Calculated properties

ordered InAs0.25P0.75 in P-43m, No. 215, copper interstitial (Cu_i), ordered compound, μ_i set to the pure elements by r2SCAN+rVV10 with HSE06 band edges (remark: a lower state may be missing; not checked against measurements) -> formation energy with the Fermi level at midgap 0.96 eV, most stable charge state with the Fermi level at midgap 1 e
InMe3 adsorbed on Si(100)-(2×1), with one F on each dimer atom, coverage 0.85 per nm², intact by ωB97M-V//r2SCAN+rVV10 (remark: not checked against measurements; at best metastable, as a reacted form is lower in r2SCAN+rVV10) -> adsorption energy E_ads (negative = exothermic) -0.56 eV
bare Rh(111), surface Rh atom (bonded to 9 Rh, and to F of the adsorbate; level with the adsorbate-free surface's top heavy atom; one of 6 alike) beside reacted F2 (split into 2 × F (on Rh)), coverage 1.01 per nm² by PBEsol ΔSCF on r2SCAN+rVV10 geometries (remark: its lab check passed, but had no case like this; other products may be lower) -> Rh 3d5/2 core-level binding energy relative to E_F (calibrated against one experimental peak) 306.84 eV, ΔE_B(Rh 3d5/2) relative to the substrate line -0.37 eV
GaRu in Pm-3m, No. 221, glide on (110) with slip vector 1/2[1-11] by r²SCAN -> Burgers vector magnitude of the slip 2.597 Å